Computed values

1. Si0.5Ge0.5(100)-(2×1), with one H on each dimer atom, then modified (added HCl: 0.8 per nm²), recoil ejection of H from the surface, kick along the outward normal to the H atom, which has 1 H-Ge bond to the surface and lies 0.41 Å below the highest atom, 1.22 nm² cell at 0 K, one trajectory after a recoil of 3.327 eV: r2SCAN molecular dynamics highest force resisting the escape of H from the surface 2.68 eV/Å, height of the H atom above its initial position when the force peaks 0.53 Å, θ_exit (from the surface normal, as the H comes clear) 26 degrees, tangential kinetic energy of the hydrogen atom as it breaks free of the surface 0.04 eV, slab kinetic energy as the H atom clears the surface 0.02 eV, maximum substrate atom displacement at the moment of H escape 0.03 Å